Computed values

| Crystal | Space group | Case | Method | Remark | Result |
|---|---|---|---|---|---|
| the gas-phase dissociation NH2 → NH + H | - | - | ωB97M-V//ωB97X-D3(BJ) | not checked against measurements | D_0 3.96 eV |
| gaseous CHF2CF2CH2F | - | name: 1,1,2,2,3-pentafluoropropane | ωB97M-V//ωB97X-D3(BJ) | not checked against measurements; spin-contaminated; not a one-electron transition, so may not be a spectrum's first strong band; the ion is at best metastable | anion vertical detachment energy (anion consists of loosely bound fragments) 4.95 eV |
| otherwise H-covered (0001) surface of 4H-SiC | - | reaction SiCl2(g) + CH3* → CH2(SiHCl2)* (insertion in a surface bond) at a surface Si atom, neighbouring Si site occupied by H, cell area 0.98 nm² | transition-state theory on ωB97M-V//r²SCAN+rVV10 with a CCSD(T) cluster correction | not checked against measurements | log10 of the rate in s⁻¹ per unoccupied site for gas-phase reactant at 1 Torr crossing the barrier at 1100 °C -4.8; log10 of the rate in s⁻¹ per unoccupied site for gas-phase reactant at 1 Torr crossing the barrier at 1350 °C -3.7; log10 of the rate in s⁻¹ per unoccupied site for gas-phase reactant at 1 Torr crossing the barrier at 1600 °C -2.8 |
| Cu | Fm-3m | Ru randomly substituted for Cu, c = 2.9/100 per lattice site | PBEsol | - | electronic density of states at the Fermi energy, N(E_F) 0.33 states/(eV atom) |
| a free-standing (111) film of 3 cation layers cut from polar orthorhombic (Pca21) ZrO2 | - | polar axis c, with 4 H2O taken up on each face per 46 Å² cell | LDA on r²SCAN+rVV10 geometries | not checked against measurements | bulk energy of the parent phase with respect to monoclinic P21/c bulk 40.1 meV per cation |
| homonuclear pair of neutral yttrium atoms in isolation | - | energetically lowest electronic state obtained | scalar-relativistic r²SCAN | - | energy gap between the two lowest electronic configurations found at 0.3 Å 0.33 eV; energy gap between the two lowest electronic configurations found at 0.45 Å 1 eV; energy gap between the two lowest electronic configurations found at 0.5 Å 0.52 eV; energy gap between the two lowest electronic configurations found at 0.6 Å 0.63 eV; energy gap between the two lowest electronic configurations found at 0.7 Å 0.54 eV; energy gap between the two lowest electronic configurations found at 0.8 Å 0.01 eV |
| reaction SiOClBr(g) + e⁻ → SiOCl⁺(g) + Br(g) + 2e⁻ | - | - | ωB97M-V//ωB97X-D3(BJ) | not checked against measurements | thermochemical onset at 0 K 12.82 eV |
| interstitial oxygen in amorphous gallium zinc oxide (Ga:Zn = 5:1) | - | at a site where it rests at charge 0 as a peroxide ion, with O bonded to Zn at 2.05 Å, Ga at 2.11 Å, Ga at 2.34 Å, and O bonded to Ga at 1.83 Å | r2SCAN | a learned potential made the glass; not checked against measurements, and a related check on crystals missed; one site in one model | transition level (0/−2) above E_v 0.86 eV |
| bare Ru(0001) | - | reaction [C3H7O]* + HfCp(NMe2)3 → NMe2* + [C3H7O]Hf(C5H5)(NMe2)2 (HfCp(NMe2)3 = (cyclopentadienyl)tris(dimethylamido)hafnium) at a full inhibitor layer of isopropanol (bound by iPrOH → C3H7O* + ½ H2; 3.8 per nm²), 1.57 nm² cell | r²SCAN+rVV10 | an unconfirmed saddle | Hf–O distance of the forming or breaking bond in the activated complex 1.96 Å; Hf–N distance of the forming or breaking bond in the activated complex 2.62 Å; N–Ru distance of the forming or breaking bond in the activated complex 3.39 Å |
| gas-phase reaction [Ga(CF3)3]2 → 2 Ga(CF3)3 | - | - | a collision-limit estimate on PBE0-D3(BJ) | not checked against measurements; the dimer is a loose pair | common logarithm of an upper bound on the high-pressure-limit rate constant in s⁻¹ at 200 °C 12.5 |
| hydrogenated amorphous silicon carbonitride (a-SiCN:H, 21 at.% H, Si46N32C26H28 cell) | - | one Ar atom | transition-state theory on PBE0-D3(BJ) on r²SCAN+rVV10 geometries | not checked against measurements; the glass is a bond-switching model; uncertain by an order of magnitude or more; a real film may be far more permeable | median log10 gas permeability over 5 cells (mol·m⁻¹·s⁻¹·Pa⁻¹, dilute limit, 25 °C) -57.2; median log10 gas permeability over 5 cells (mol·m⁻¹·s⁻¹·Pa⁻¹, dilute limit, 200 °C) -41.4; median log10 gas permeability over 5 cells (mol·m⁻¹·s⁻¹·Pa⁻¹, dilute limit, 400 °C) -33.3 |
| interstitial H at the coincidence interface of tetragonal MoSi2(110) with Ta-terminated WC-type TaN(0001) | - | one solute atom per 0.71 nm², matched at 4:9 surface cells, rotated by 0.1°, TaN strained by 2.8% and 2.5% | r2SCAN | not checked against measurements; an idealized interface, with no sites tried inside the TaN; the host has moments that may be an artifact; the conductor would break within itself first | free-surface segregation energy (interstitial, bulk MoSi2 reference, solute on the TaN fracture face, negative = binding) -2.77 eV |
| a-Si3N4 with 4.3 NH2/nm² and 4.3 NH/nm² | - | reaction N-H* + Hf(NMe2)4 → N-Hf(NMe2)3* + HNMe2 (Hf(NMe2)4 = tetrakis(dimethylamido)hafnium) at a full inhibitor layer of butyltrihydroxysilane (bound by Si(nBu)(OH)3 + NH2* → SiC4H11O3* + NH3; 3.4 per nm²), 1.16 nm² supercell | ωB97M-V//r²SCAN+rVV10 | not checked against measurements; from a constrained structure, not a true saddle; its edge-sharing tetrahedra may be unusually reactive; one patch of a glass that a learned potential made; the slab has a lower form | E_TS relative to the separated reactants 5.69 eV; reaction barrier from the adsorbed state 6.62 eV; ΔE_TS, inhibited minus uninhibited surface, each at its best site 6.68 eV |
| tetragonal (P42/nmc) ZrO2 with Fe on 18.8% of the cation sites and compensating vacancies on 4.69% of the O sites | - | stress-free, one quasi-random Zr26Fe6O61 cell | r²SCAN+rVV10 | the tetragonal cell is distorted, and is tetragonal only on average; an electronic state is unsure | CN_eff(Fe) 4.6; d_mean(Fe), bond length 1.969 Å; CN_eff(Zr) 6.6; d_mean(Zr), bond length 2.144 Å; CN_eff(O) 3.3; d_mean(O), bond length 2.112 Å |
| hydroxyl-covered α-Al2O3(0001) surface bearing 15.3 bridging OH groups nm⁻² | - | reaction O-H* + Ta(NMe2)5 → O-Ta(NMe2)4* + HNMe2 (first ligand exchange), 1.37 nm² surface cell | rev-vdW-DF2//r²SCAN+rVV10 | r2SCAN+rVV10 missed its lab check on barriers; includes a rearrangement after desorption | overall activation energy, largest rise from any state to a later one, with desorption included 1.34 eV |
| (101)-oriented α-cristobalite SiO2 with a single-silanol surface concentration of 4.9 × 10¹⁴ cm⁻² | - | O atom (in C4H10AlO4; bonded to C and O; accepting an H bond from O) of the adsorbed product of the step O-AlMe(OiPr)* + O3 → O-Al(OiPr)(OOOMe)* (earlier: AlMe2(OiPr) monomer binds at O-H and loses Me as CH4), coverage = 0.61/nm2 | HSE06 ΔSCF on r²SCAN+rVV10 geometries | not checked against measurements; the product may have lower forms; less sure, as electrons probably drifted into a level that the hole pulls down | O 1s CLS vs. O-bonded O in gas-phase O3 -1.99 eV |
| an isolated pair of neutral Si and Pt atoms | - | lowest electronic state found, classical scattering by the repulsive part of the potential, by centre-of-mass energy | scalar-relativistic r²SCAN | not checked against measurements | σ_MT(E = 100 eV) 3.90 Å²; σ_MT(E = 300 eV) 2.48 Å²; σ_MT(E = 1000 eV) 1.31 Å²; σ_MT(E = 3000 eV) 0.664 Å² |
| the gas-phase reaction V(NMe2)4 + HF → VF(NMe2)3 + HNMe2 | - | - | ωB97M(2)//PBE0-D3(BJ) | not checked against measurements | enthalpy change of the reaction at 298 K -71.9 kJ mol⁻¹ |
| monoclinic HfO2 | - | Cu_{i}, charge -1, atom: O with 1 Cu at 1.95 Å and 3 Hf at 2.14 to 2.18 Å, 2.0 Å from the defect | r2SCAN | - | ground-state q_Bader(O) -1.30 e; Bader charge difference Δq of O (defective minus pristine crystal) 0.00 e |
| the gas-phase reaction Al(C2H5)Br2 → Al(C2H5)Br + Br | - | - | a collision-limit estimate on r²SCAN-D4//PBE0-D3(BJ) with Lindemann falloff | not checked against measurements | log₁₀ k_ub (s⁻¹), upper bound at T = 300 °C and p(N2) = 100 Pa -20.5 |
| an adlayer of atomic Nb on Si-terminated NbSi2(10-12) | - | 1.53 nm² cell | RPBE//rev-vdW-DF2 | not checked against measurements; the surface itself rearranges; may be far too high, as forms that rebuild the surface were set aside | mean formation energy per adsorbate at 6.5 per nm², against Nb(s) 0.09 eV; mean formation energy per adsorbate at 7.8 per nm², against Nb(s) 0.11 eV |
| face-centered cubic Ag | - | vacancy-mediated Pd diffusion on the Ag sublattice, path: the lowest for long-range travel | PBEsol | a rival form or path lies close; this method missed its lab check | lowest principal value of the elastic dipole difference, saddle point minus orientation-averaged ground state (positive = expansive) -0.2 eV; intermediate principal component of the activation elastic dipole, saddle point minus orientation-averaged ground state (positive if it expands the crystal) 0.2 eV; largest principal value of the saddle-point elastic dipole tensor relative to the orientationally averaged ground-state dipole tensor (positive for lattice expansion) 6.3 eV |
| clean (10-10)-oriented GaN surface | - | surface Ga atom (bonded to 3 N, and to Cl of the adsorbate; 0.1 Å below the adsorbate-free surface's top heavy atom) beside reacted SiH2Cl2 (split into ClH2Si (on Ga and N) and Cl (on Ga)), coverage = 1.01/nm2 | r²SCAN on r²SCAN+rVV10 geometries | other products may be lower | Bader atomic charge q(Ga) in the electronic ground state 1.58 e; Bader atomic charge q(Ga) in the core-hole final state, hole charge counted 1.89 e |
| Ta at the Σ17 (530)[001] symmetric tilt grain boundary in bcc Mo | - | one solute atom per 0.87 nm² | r2SCAN | only its sign was checked against measurements | Rice-Wang change in cleavage work per impurity atom (negative when embrittling), impurity left in place on cleavage 0.18 eV; change in work of separation per unit area (solute left in its as-cleaved position) 0.03 J m⁻² |